Computed values

[PBEsol] Ta6W5SnSb (space group P4mm): net moment = 0.00 μB/atom
[r2SCAN] Yb4ZrN4 (space group C2/m): volume = 15.3 Å³/atom
[r2SCAN] SrNb3Cl3F6 (space group C2/m): shear modulus = 13 GPa, Young's modulus = 34 GPa
[r2SCAN] TiV5W3Ag (space group Pmma): volume = 14.8 Å³/atom